First-principles data

Formula & Case & Functional & Remark & Result \\
\hline
hydroxylated anatase TiO2(001), with 4.7 terminal OH per nm² & surface Ti atom (bonded to 5 O, and to O of the adsorbate; 1.6 Å below the adsorbate-free surface's top heavy atom) beside the adsorbed product of the step O-Ti(NMe2)3* + O3 → O-Ti(NMe2)2(NMeCH2-OOOH)* (earlier: Ti(NMe2)4 binds at O-H and loses NMe2 as HNMe2), coverage 0.78 per nm² & r2SCAN ΔSCF on r2SCAN+rVV10 geometries & its lab check passed, but had no case like this; the real surface's full reconstruction is left out; the product may have lower forms; less sure for a transition metal in a compound & initial-state component of the Ti 2p3/2 binding energy shift with respect to the substrate line -0.15 eV \\
hydroxylated w-ZnO(10$\bar{1}$0), 3.0 OH_t + 3.0 OH_b + 3.0 H$_2$O per nm² & Ti atom (in Cl3Ti; bonded to 3 Cl, and to 2 O of the surface) of the adsorbed product of the step O-H* + TiCl4 → O-TiCl3* + HCl, adsorbate coverage of 0.75 per nm² & r2SCAN ΔSCF on r2SCAN+rVV10 geometries & not checked against measurements; the product may have lower forms; less sure for a transition metal in a compound & initial-state component of the Ti 2p3/2 binding energy shift with respect to Ti coordinated by 4 Cl atoms in gaseous TiCl$_4$ -2.03 eV \\
bare TiN(100) & surface Ti atom (bonded to 5 N, and to O of the adsorbate; 0.3 Å above the adsorbate-free surface's top heavy atom) beside intact adsorbed MoOCl4, coverage 0.86 per nm² & r2SCAN ΔSCF on r2SCAN+rVV10 geometries & its lab check passed, but had no case like this; partly dissociated, with a bond stretched by over 18%; may be in another magnetic state & initial-state component of the Ti 2p3/2 binding energy shift with respect to the substrate line 0.30 eV \\